{"formula": "baddeleyite-type HfO2", "case": "zirconium–calcium defect pair (Zr_{Hf}–Ca_{Hf}), charge -1, spin 1/2, about C1 symmetry, nucleus: Zr with 7 O at 1.95 to 2.30 Å, part of the defect, 3.83 Å from the atom with the most spin", "xc": "PBEsol on HSE06 geometries", "remark": "this charge is never the stable one", "atomic spin population (Voronoi partitioning) [electrons]": 0.000}